DFT results

Crystal; Symmetry; System; Method; Remark; Result
AlN₂Ta; P6̄; keeping the TaVN₂ lattice; PBE; doubtful; electronic DOS in a window of about ±0.4 eV centered on the Fermi energy 0.274 states/eV per atom
Ga₂InN₄Sc; R3m; -; MACE-MPA-0 (machine-learned potential); -; formation energy per atom -0.4 eV per atom
ordered Ge₀.₂Si₀.₈C; P3m1; -; PBEsol; -; formation energy per atom -0.1 eV per atom
NbTi3Si8; Pmm2; -1% uniaxial strain along [100]; PBEsol; -; "lattice parameter along the a axis 3.484 angstrom; b-axis lattice constant 3.583 angstrom; unit-cell parameter c 13.47 angstrom; mass per unit volume 4.553 g/cm3; mean nearest-neighbor separation 2.491 angstrom; shortest Si–neighbor distance in the first coordination shell 2.397 angstrom"
EuMn6Fe6B6; R-3m; -; PBE+U; -; "lattice parameter along the a axis 9.634 angstrom; unit-cell parameter c 7.649 angstrom"
PdPtSe₂Te₂; P2/m; -; LDA; -; formation energy per atom -0.3 eV per atom
ordered W₀.₅Mo₀.₅N; P3̄m1; -; LDA; -; average volume per atom 10 Å3/atom
Ca2AsH; P4/mmm; -; PET-OMAD-S (machine-learned potential); -; min. optical phonon freq. at Γ (imag. as negative) 55.57 cm-1